formula	space group	system	theory	remark	result
Mg4Zn3O7	#166	-	rigid-ion Morse (force field)	-	GH 105.8 GPa; VRH Young's modulus 264.8 GPa; c11 321.6 GPa; c12 108.1 GPa; c13 102.2 GPa; c33 327.8 GPa
alpha-AlF3	R-3c	-	WC	-	electron effective mass m* 0.60 m_0
Nb3Mn3Al2	#160	-	PET-OMat-S (machine-learned potential)	-	E_f -0.13 eV per atom
Ni5Cu3Al4	#156	-	GGA-PBE	-	density of states within about 0.4 eV of the Fermi energy 0.496 states/eV per atom
C11b MoGe2	-	-	PET-OMat-S (machine-learned potential)	without LO-TO splitting	highest phonon wavenumber at q = 0 (without LO–TO splitting) 242 1/cm
Y3In5N8	#35	on the lattice of Y3Sc5N8	LDA	doubtful	direction-averaged hole mass mh (harmonic mean) 0.508 m_0
TiCoNi3Si10	#160	-	PET-OMat-S (machine-learned potential)	-	E_f -0.36 eV per atom
BaSrHf2O6	#123	+2% uniaxial strain along [110]	GLLB-SC	-	electron effective mass m* 0.56 m_0